Simulation summary

Task: estimate the r²SCAN+U result for CoMn<sub>2</sub>(PO<sub>4</sub>)<sub>3</sub> [No. 2].
Answer: bulk over shear modulus 2.49, longitudinal sound speed 7.92 km/s, transverse sound speed 4.05 km/s, mean sound speed 4.54 km/s, Debye temperature 595 K and minimum lattice thermal conductivity 1.7 W/(m K)

Q: What does r²SCAN give for hafnium nickel silicide (HfNi<sub>2</sub>Si<sub>2</sub>) [No. 129] (remark: metallic, and in good metals electrons carry most of the heat)?
A: The bulk over shear modulus is 2.72, the longitudinal sound speed is 5.71 km/s, the transverse sound speed is 2.84 km/s, the mean sound speed is 3.18 km/s, the Debye temperature is 400 K and the minimum lattice thermal conductivity is 1.1 W/(m K).